Simulation summary

(001)-oriented intermetallic MgFe4Sn6 surface (space group I-42m), t_film = 9.5 Å
functional: DFT-HSE06
electron work function: 4.41 eV

zinc tin oxide (Zn2SnO4) (space group Cmmm), (110) facet, t_film = 4.8 Å
functional: DFT-r2SCAN
ionisation energy: 6.31 eV
measured: Zn2SnO4 (Fd-3m): ionisation energy 7.94 eV

Ni3AgAl4 (space group P4/mmm), (110) surface, 6.1 Å film
functional: DFT-HSE06
remark: doubtful: it includes the strain energy of another functional's geometry
surface energy: 1.51 J/m²

calcium nickel aluminum silicide (Ca2Ni3AlSi4) (space group P-4m2), substitutional Tl impurity at the Al site, 1 in every 4 substituted
functional: DFT-PBEsol
DOS within ~0.4 eV of EF: 0.400 states/eV per atom